| crystal | symmetry | system | expt. | method | remark | result |
|---|---|---|---|---|---|---|
| rhodplumsite (Rh3Pb2S2) | - | - | - | SCAN | doubtful: it includes the strain energy of another functional's geometry | ΔE_f -0.45 eV per atom |
| NbWSi4 | Amm2 | +0.75% biaxial strain in the (010) plane | - | GGA-PBE | - | density of electronic states g(E) within roughly 0.2 eV on either side of the Fermi level 0.610 states/eV per atom; strain-induced change in total energy 1.344 meV/atom; mean biaxial stress (tension positive) 2.048 GPa |
| WVO4 | Cmmm | spins alternating (110) planes | - | GGA-PBEsol | - | magnetization M 0.00 Bohr magnetons per atom |
| SnSi2O6 | C222 | - | - | GGA-PBEsol | - | computed minimum direct band gap 3.304 eV |
| rock-salt lanthanum monoarsenide | - | - | bulk modulus = 92 GPa | LDA | - | bulk elastic modulus 76 GPa |
| TiVO4 | I-4m2 | started as F222 | - | HSE | - | maximum spin magnetic moment on a single atom 0.856 μ_B |
| α-germanium(II) telluride | - | +0.75% biaxial strain in the (0001) plane | - | HSE06@PBE | - | computed minimum direct band gap 1.053 eV |
| HgZn2S3 | P3m1 | -0.5% biaxial strain in the (0001) plane | - | PET-MAD-S 1.6 (machine-learned potential) | - | strain-induced change in total energy 0.377 meV/atom; mean biaxial stress (tension positive) -0.575 GPa |
| ordered Cd0.5Zn0.5Ga2O4 | F-43m | - | - | TPSS | - | ΔE_f -1.76 eV per atom |
| Fe3Ni2 | C2/m | -2.25% uniaxial strain along [001] | - | GGA-PBE | - | a 11.77 Å; b 4.028 Å; cell parameter along the c axis 2.412 Å; mass per unit volume 8.360 g cm⁻³; average nearest-neighbour interatomic distance 2.412 Å; distance from iron to the closest atom in its first coordination shell 2.412 Å |
| SnSTe | - | isolated sheet | - | LDA | - | density of electronic states g(E) within roughly 0.2 eV on either side of the Fermi level 0.585 states/eV per atom |
| Ge2SSe | - | sheet, +2% uniaxial strain in its plane, at right angles to a shortest lattice vector | - | GGA-PBEsol | doubtful | b 4.151 Å |
| ordered Ga0.8Al0.2P0.6As0.4 | Cm | - | - | GFN1-xTB (tight binding) | - | lowest zone-center optical phonon frequency (negative if imaginary) 62.18 cm-1 |
| ordered Ga0.75Al0.25As0.75Sb0.25 | P3m1 | +1.2% biaxial strain in the (10-10) plane | - | GGA-PBEsol | - | cell parameter along the c axis 13.63 Å; mass per unit volume 4.902 g cm⁻³; average nearest-neighbour interatomic distance 2.498 Å; distance from gallium to the closest atom in its first coordination shell 2.483 Å; distance from gallium to the furthest atom in its first coordination sphere 2.668 Å; lattice strain perpendicular to the (10-10) planes -0.828 % |
| rock-salt tantalum(IV) carbide | Fm-3m | - | bulk modulus = 330 GPa (298 K, isothermal) | SevenNet-0 (machine-learned potential) | - | bulk elastic modulus 319 GPa |
| La2ScMo | Pmm2 | - | - | MACE-MPA-0 (machine-learned potential) | doubtful: it relaxed to a cell whose proportions differ from the given one's by over 8% | ΔE_f 0.42 eV per atom |
| half-Heusler LuPtBi | F-43m | - | - | GGA-PBEsol | - | mean atomic volume 23.8 Å³ per atom |
| PbGe | P63/mmc | - | - | GGA-PBEsol | - | mass per unit volume 9.129 g cm⁻³; average nearest-neighbour interatomic distance 2.971 Å; a 3.883 Å; cell parameter along the c axis 7.797 Å; shortest distance between lead and a neighbouring atom 2.971 Å |
| Pd3Pt3GeSi2 | P-6 | - | - | WC | - | density of electronic states g(E) within roughly 0.2 eV on either side of the Fermi level 0.185 states/eV per atom |
| SrO | P63/mmc | - | SrO (NaCl type, Fm-3m): formation enthalpy = -592 kJ/mol (298 K) | MACE-MPA-0 (machine-learned potential) | - | ΔE_f -2.79 eV per atom |
| CsTiSSe | Pmm2 | - | - | GGA-PBE | - | mean atomic volume 34.0 Å³ per atom |
| ordered GaAs0.25Sb0.75 | P-43m | - | - | GGA-PBEsol | - | bulk elastic modulus 55 GPa |
| TiReS2Te2 | P-6m2 | - | - | LDA | - | magnetization M 0.06 Bohr magnetons per atom |
| Ta3NbSe10 | Pmm2 | - | - | r²SCAN | - | density of electronic states g(E) within roughly 0.4 eV on either side of the Fermi level 0.389 states/eV per atom |
| Mg2ZnO3 | I4/mmm | +4.5% shear strain between [001] and [110] | - | rigid-ion Morse (force field) | - | strain-induced change in total energy 6.574 meV/atom; shear stress τ 5.004 GPa |
| ZrTaC2 | P4/mmm | +1.6% biaxial strain in the (001) plane | - | PET-MAD-S 1.6 (machine-learned potential) | - | mean atomic volume 12.4 Å³ per atom |
| ordered GeS0.5Te0.5 | Cm | - | - | GW (G₀W₀@PBE) | - | computed band gap 0.58 eV |
| Ag5CuSn2 | P21/m | -1.2% uniaxial strain along [001] | - | GGA-PBEsol | - | density of electronic states g(E) within roughly 0.4 eV on either side of the Fermi level 0.253 states/eV per atom; strain-induced change in total energy 0.587 meV/atom; uniaxial stress σ (positive in tension) -0.965 GPa |
| Ba2NiOF5 | C2/c | - | - | r²SCAN | - | magnetization M 0.11 Bohr magnetons per atom |
| KScAg4O4 | I-4m2 | - | - | GGA-PBEsol | - | mean atomic volume 15.2 Å³ per atom |
| ruthenium tetraoxide | C2/c | +1.6% uniaxial strain along [001] | - | HSE06@PBE | - | computed band gap 3.71 eV |
| CrI3 | - | sheet, +3% biaxial strain in its plane | - | GGA-PBEsol | - | VBM depth below vacuum 5.77 eV |